Computed values

At the r2SCAN level, TaAu3Se4 in Ima2, orthorhombic shows a volume per atom of 25.3 Å^3/atom. At the MACE-MPA-0 (machine-learned potential) level, Ta4Pt3 in P6/mmm shows a wavenumber of the lowest-lying optical phonon at the Brillouin zone centre (negative if imaginary) of 57.54 cm-1.